Calculated properties

r2SCAN gives an O atom (bonded to 1 In, 1 Ga and 1 Zn; 3.20 Å from the defect) at interstitial H (charge -1; as a hydroxyl; nearest metals Ga at 2.3 Å, Ga at 2.5 Å, In at 2.7 Å, In at 2.9 Å and Ga at 2.9 Å) in a-InGaZnO₄ model prepared by cooling at 3 K/ps (remark: such values missed their lab check; a learned potential made the glass; it may ionize in a larger cell; metals trap two of the electrons, and in HSE06 such forms are almost never as stable as charge +1; includes a lasting rearrangement of the glass) a quadrupole coupling C_Q of ¹⁷O of 4.67 MHz and a field-gradient asymmetry η of 0.86.